First-principles data

- CrGeMn2N(100) (space group #140), 7.8 Å film: DFT (r2SCAN) magnetic moment 2.07 μB per atom
- LaCuS2 (space group Pnma), (100) surface, 14.3 Å film: vdW-DF-C09 ionization energy 5.10 eV
- AgBa2LiP2(11-20) (space group #187), 11.1 Å film: rev-vdW-DF2 ionization energy 3.47 eV
- Co4Ga5Rh(110) (space group #123), 8.2 Å film: DFT (LDA) magnetic moment 0.00 μB per atom